Simulation summary

Formula	System	Method	Remark	TS Mo···Br distance (bond cleavage) [angstrom]	Magnitude of the imaginary frequency at the transition state in the rigid-slab approximation [cm^-1]	net adsorbate charge at the transition state from Bader analysis [e]	ZPE correction to the forward barrier [eV]
elementary step MoO2Br2* → MoO2Br* + Br* on the Si-terminated (110) surface of Mo3Si at a preadsorbed Si coverage of 20.7 nm⁻²	1.35 nm² of surface per periodic cell	rev-vdW-DF2	the surface itself rearranges; the layer rearranges into a lower form than its reference; the layer is metastable; the barrier may be too low, as DFT didn't follow the whole path	3.33	19	-2.22	0.00